Simulation summary

As substituted for Si at the coincidence interface of bilayer graphene on Pnma NiSi(010), substituting for Si 1.6 Å from the interface plane, one solute atom per 1.13 nm², matched at 4:21 surface cells, rotated by 12.6°, graphene strained by 2.4% and 1% / r2SCAN+rVV10 (remark: not checked against measurements; an idealized interface, with no sites tried inside the graphene) / segregation energy E_seg (zero: solute substituting in bulk NiSi, negative: bound) -0.97 eV